DFT results

| Crystal | Symmetry | Method | Result |
|---|---|---|---|
| AgZn2AlTe4 | I-4 | HSE06+D3 | theoretical direct band gap 2.04 eV; theoretical band gap including spin-orbit coupling 1.77 eV; ρ_calc 5.68 g/cm^3; formation energy with respect to competing phases 13 meV/atom |
| ZnTiN2 | P-4m2 | HSE06 hybrid DFT | theoretical direct band gap 4.02 eV |
| ordered In0.5Ga0.5Te0.5Se0.5 | Pnma | HSE06 hybrid DFT | theoretical direct band gap 1.49 eV; theoretical band gap including spin-orbit coupling 1.41 eV |
| Ba23AgW7TcO48 | I4mm | r2SCANh | theoretical direct band gap 1.41 eV; theoretical band gap including spin-orbit coupling 1.38 eV; ρ_calc 6.67 g/cm^3; formation energy with respect to competing phases 40 meV/atom |